Computed values

| Formula | Case | Method | Remark | Result |
|---|---|---|---|---|
| amorphous InGaZnO4 (cooled at 270 K/ps) | O atom (bonded to 1 In, 1 Ga and 2 Zn; 2.97 Å from the defect) at interstitial H (charge -1; as H on metal; nearest metals Ga at 1.7 Å, In at 2.3 Å, Ga at 2.5 Å, Ga at 2.6 Å and Zn at 3.1 Å) | LAK on r2SCAN geometries | such values missed their lab check; a learned potential made the glass; usually not the lowest form at this charge | quadrupole coupling C_Q of ¹⁷O 2.17 MHz |
| amorphous mixed oxide of indium, gallium and zinc in the atomic proportions 1:3:6 | O atom (bonded to 2 Ga and 2 Zn; 2.56 Å from the defect) at interstitial H (charge -1; as H on metal; nearest metals Zn at 1.7 Å, Zn at 1.7 Å, Ga at 2.6 Å, Zn at 2.7 Å and Ga at 3.0 Å) | HSE06 on r2SCAN geometries | such values missed their lab check; a learned potential made the glass; usually not the lowest form at this charge | quadrupole coupling C_Q of ¹⁷O -2.63 MHz |
| amorphous In-Ga-Zn oxide (In:Ga:Zn = 1:1:2) | O atom (bonded to 1 In and 2 Ga at 1.87 to 2.03 Å), defect-free, quenched sample 4 | r2SCAN | such values missed their lab check; a learned potential made the glass | quadrupole coupling C_Q of ¹⁷O 5.55 MHz; field-gradient asymmetry η 0.55 |
| amorphous mixed oxide of indium, gallium and zinc in the atomic proportions 2:2:1 | O atom (bonded to 2 In and 1 Ga at 1.82 to 2.13 Å), defect-free quenched configuration #1 | LAK on r2SCAN geometries | such values missed their lab check; a learned potential made the glass | quadrupole coupling C_Q of ¹⁷O 4.64 MHz |
| amorphous In-Ga-Zn oxide (In:Ga:Zn = 5:1:6) | O atom (bonded to 2 In and 2 Zn at 1.88 to 2.20 Å), defect-free, quenched sample 1 | r2SCAN | such values missed their lab check; a learned potential made the glass; the sign means little, as η is near 1 | quadrupole coupling C_Q of ¹⁷O 2.00 MHz; field-gradient asymmetry η 0.94 |
| amorphous Ga-Zn oxide (Ga:Zn = 1:2) | O atom (bonded to 1 Ga and 3 Zn; 2.58 Å from the defect) at an O vacancy holding two H (charge 0; as two H on metals; the missing O was bonded to 1 Ga and 3 Zn; nearest metals Zn at 1.6 Å, Ga at 1.9 Å, Zn at 1.9 Å, Zn at 3.0 Å and Zn at 3.2 Å) | HSE06 on r2SCAN geometries | such values missed their lab check; a learned potential made the glass | quadrupole coupling C_Q of ¹⁷O -2.53 MHz |
| amorphous In-Ga-Zn oxide (In:Ga:Zn = 3:2:1) | O atom (bonded to 1 In, 1 Ga and 1 Zn; 3.03 Å from the defect) at interstitial H (charge -1; as H on metal; nearest metals In at 1.7 Å, In at 2.0 Å, Ga at 2.6 Å, Ga at 2.7 Å and Ga at 3.5 Å) | r2SCAN | such values missed their lab check; a learned potential made the glass; usually not the lowest form at this charge | quadrupole coupling C_Q of ¹⁷O -3.67 MHz; field-gradient asymmetry η 0.55 |
| amorphous mixed oxide of indium, gallium and zinc in the atomic proportions 1:4:1 | O atom (bonded to 1 In and 2 Ga at 1.86 to 2.11 Å) (the higher in coupling of 2 such), defect-free quenched configuration #1 | r2SCAN | such values missed their lab check; a learned potential made the glass | quadrupole coupling C_Q of ¹⁷O 3.87 MHz; field-gradient asymmetry η 0.34 |
| amorphous mixed oxide of indium, gallium and zinc in the atomic proportions 4:2:3 | O atom (bonded to 2 In and 1 Zn at 1.90 to 2.08 Å), defect-free quenched configuration #6 | LAK on r2SCAN geometries | such values missed their lab check; a learned potential made the glass | quadrupole coupling C_Q of ¹⁷O 5.53 MHz |
| amorphous mixed oxide of indium, gallium and zinc in the atomic proportions 10:1:1 | O atom (bonded to 4 In; 3.29 Å from the defect) at an O vacancy (charge 0; the missing O was bonded to 3 In; nearest metals In at 1.5 Å, In at 1.9 Å, In at 2.6 Å, In at 3.0 Å and In at 3.5 Å) | r2SCAN | such values missed their lab check; a learned potential made the glass | quadrupole coupling C_Q of ¹⁷O -1.85 MHz; field-gradient asymmetry η 0.79 |
| amorphous mixed oxide of indium, gallium and zinc in the atomic proportions 5:1:3 | O atom (bonded to 3 In and 1 Zn; to 3 In without the defect; 3.63 Å from the defect) at an O vacancy holding one H (charge +1; as H on metal; the missing O was bonded to 2 In, 1 Ga and 1 Zn; nearest metals Ga at 2.0 Å, In at 2.3 Å, In at 2.5 Å, Zn at 2.5 Å and In at 3.4 Å) | HSE06 on r2SCAN geometries | such values missed their lab check; a learned potential made the glass; the sign means little, as η is near 1 | quadrupole coupling C_Q of ¹⁷O -2.48 MHz |
| amorphous mixed oxide of indium, gallium and zinc in the atomic proportions 1:3:2 | O atom (bonded to 1 In, 1 Ga and 1 Zn; 3.25 Å from the defect) at interstitial H (charge +1; as a hydroxyl; nearest metals Ga at 2.5 Å, Zn at 2.6 Å, Zn at 2.6 Å, Zn at 2.7 Å and Zn at 2.7 Å) | LAK on r2SCAN geometries | such values missed their lab check; a learned potential made the glass | quadrupole coupling C_Q of ¹⁷O 4.97 MHz |